[LAK + Boltzmann transport with a constant relaxation time] BaSn in Cmcm, r²SCAN meta-GGA geometry, axes labelled b, a, c from longest to shortest (remark: the same calculation in r2SCAN missed its lab check on Hall coefficients for a constant mean free path; the mean Hall coefficient's sign depends on the scattering that is assumed; so anisotropic that a polycrystal's value can lie far from the mean): weak-field ordinary Hall coefficient at 295 K with the magnetic field along the a axis = 50.3 ×10⁻¹⁰ m³/C, ordinary Hall effect (OHE) coefficient in a weak b-axis magnetic field at 295 K (negative for electrons) = 181 ×10⁻¹⁰ m³/C, R_H (ordinary, B → 0, B ∥ c, T = 295 K, negative if electron-like) = 46.9 ×10⁻¹⁰ m³/C, ordinary Hall effect (OHE) coefficient averaged over orientations at 295 K (weak field, negative for electrons) = 92.8 ×10⁻¹⁰ m³/C
[HSE06 on r2SCAN geometries] Si in P63/mmc, glide on (10-10) with slip vector 1/3[-12-10], interplanar spacing 2.21 Å at the slip plane (remark: not checked against measurements): unstable stacking fault energy γ_usf with relaxation only normal to the slip plane = 2000 mJ/m²
[r2SCAN+rVV10] wurtzite GaN with Gd on 8.33% of the cation sites, (0001) film at +3% biaxial strain, one quasi-random Ga44Gd4N48 cell, lowest unconstrained path found for polarization reversal in 48 formula units (remark: not checked against measurements): ferroelectric switching energy barrier = 86.5 meV per formula unit
[r2SCAN with half a core hole] amorphous In-Ga-Zn oxide (In:Ga:Zn = 2:1:1), O atom (neighbours In at 2.07 Å (which has 5 O), In at 2.15 Å (6 O), In at 2.17 Å (5 O)), defect-free, quenched sample 2, 1 eV broadening, energy scale calibrated to ZnO's measured peak (remark: not checked against measurements; a learned potential made the glass): O K-edge absorption cross section at the 1st of 3 peaks = 1.01 Mb, X-ray absorption cross-section σ at the 2nd of 3 O K-edge peaks = 1.05 Mb, O K-edge XANES peak cross-section (peak 3 of 3) = 0.46 Mb